With RPBE//rev-vdW-DF2, we obtain for the elementary step CH3C* + * → CH2C* + H* on Al3Ta(110) with Al termination an activation energy (E_a) relative to the adsorbed reactant state of 1.35 eV. With G0W0@r²SCAN + r²SCAN relaxation energies, we obtain for a substitutional gold impurity at the gallium site in α-GaN (remark: spin-orbit coupling matters here, and is left out; less sure for a partly filled d or f shell; the host's gap may be too narrow; not converged with the cell's size; not checked against measurements) a (1−/2−) double acceptor level above the valence band of 2.37 eV. Calculations on the band of the rock of CH3 bonded to N (the lower in wavenumber of 2 such; 4 modes per cell) at the reacting site after the step O-H* + Hf(NEtMe)4 → O-Hf(NEtMe)3* + HNEtMe on α-cristobalite SiO2(101) with 4.9 single silanols per nm² (1.6 nm² cell) with r²SCAN+rVV10 (remark: not checked against measurements; the product may have lower forms) yield an out-of-plane IR intensity per cell of 18 km/mol. With DFT (r2SCAN), we obtain for a Ga atom (bonded to 5 O; 3.46 Å from the defect) at interstitial H (charge -1; as H on metal; nearest metals In at 1.8 Å, In at 2.0 Å, Ga at 3.3 Å, Ga at 3.4 Å and Ga at 3.5 Å) in indium gallium oxide (amorphous, 3 In per 1 Ga) (remark: not checked against measurements; a learned potential made the glass; usually not the lowest form at this charge; includes a lasting rearrangement of the glass; without the cell's charged background, about 0.2 eV higher per unit of positive charge; with the core hole its sign may differ) an initial-state contribution to the Ga 1s binding energy shift from the average over Ga atoms in the defect-free film of -0.25 eV and an initial-state Ga 1s core-level shift (CLS) from the same atom's binding energy in the pristine structure of -0.16 eV. Calculations on the reaction [C6H6N]* + Mo(CO)6 → [C6H6N]Mo(CO)5* + CO at a full inhibitor layer of aniline (bound by aniline + OH* → C6H6N* + H2O; 4.5 per nm²) on amorphous Al2O3 with 7.2 OH/nm² (simulation cell cross-section 1.11 nm²) with rev-vdW-DF2//r²SCAN+rVV10 (remark: not checked against measurements; from a constrained structure, not a true saddle; one patch of a glass that a learned potential made; the slab has a lower form) yield a transition-state level, with the zero of energy at the separated reactants of 5.83 eV and a transition-state energy relative to the adsorbed state of 6.12 eV. Calculations on manganese at the Σ3 (111) coherent twin boundary with a [1-10] tilt axis in fcc rhodium (GB solute coverage = 1.33 atoms nm⁻²) with RPBE (remark: the same calculation in r2SCAN missed its lab check) yield a ΔE_seg of the lowest-energy segregation site vs. the most stable bulk Rh site (negative = favourable) of -0.06 eV. With r²SCAN+rVV10, we obtain for ZrO2:Ba (3.12 cat%) in the monoclinic P21/c phase with compensating V_O on 1.56% of sites (polar-phase (001) in-plane lattice, ε_∥ = +2%, this phase in its lowest-energy epitaxial orientation, single quasirandom Zr31BaO63 supercell) a Bader charge of Ba (average) of 1.54 e, a Bader charge of Zr (average) of 2.68 e and a Bader charge of O (average) of -1.34 e. With scalar-relativistic r²SCAN, we obtain for the Kr–Au pair (neutral atoms, isolated) (lowest-lying state found, rV(r)/(Z_1Z_2) in atomic units) (remark: not checked against measurements) a screening function φ(2.4 Å) of 2.43e-05, a screening function φ(2.6 Å) of 7.89e-06, a screening function φ(2.8 Å) of 5.49e-07 and a screening function φ(3 Å) of -2.78e-06.